DFT results

At the r²SCAN level, Li5AgO4 [Fddd] shows a calculated band gap of 1.9 eV.
According to r2SCAN+U, W2O11P2 [Pnma] has a density of 5.14 g/cm³ and an energy above competing phases of 22 meV/atom.
At the MS2 level, Mg5InSb4 [P-3m1] shows a magnetic moment of 0.0 μB/atom.
According to r2SCAN+rVV10, ZnRb4Te5 [C2/c] has a formation energy of -0.9 eV/atom.